short-circuited Ag(001)/PbTiO3(001)/Ag(001) capacitor with a tetragonal P4mm film, film of 16 cation layers, bottom termination TiO2, top termination PbO, face-centred cubic Ag electrodes matched to the film lattice, ideal abrupt interfaces, single-domain, P directed away from the bottom interface by r2SCAN+rVV10 (remark: not checked against measurements; the electrode is strained by up to 5.0%; sensitive to the k-mesh; a band edge is near the Fermi level in r2SCAN+rVV10, so carriers may spill into the film) -> electric displacement field (D) at the film midplane 75.0 μC/cm²